First-principles data

When the (100) surface plane of orthorhombic TaW (space group Cmmm) (film thickness 8.0 Å) is calculated with DFT (r2SCAN), the E_vac − E_F is 3.96 eV.
We ran PBE0 on the (110) surface plane of thortveitite-type cadmium pyrovanadate (film thickness 16.6 Å) and found that its E_vac − E_CBM is 3.77 eV.